Calculated properties

The (11-20) surface of ScWN3 [R3c] (ending in half a plane of N over half a plane of N and N, from the bulk band edges) was studied in DFT (r2SCAN), where its E_vac − E_VBM equals 6.46 eV. Within DFT (r2SCAN), Bi2O2S [Pnnm, #58] is found to have a volume of 18.1 A^3/atom. TaPt2(100) [Cmcm, #63] (outermost layer Pt, subsurface Ta) was studied in DFT (r2SCAN), where its tensile surface stress τ averaged over in-plane directions equals 3.8 N/m. Within r2SCAN with HSE06 band edges, interstitial H in MgSiAsP [Cc] (in the growth that favours it most) is found to have an E_form at the VBM (q = +1) of 0.54 eV and an E_form at the VBM (q = -1) of 3.07 eV.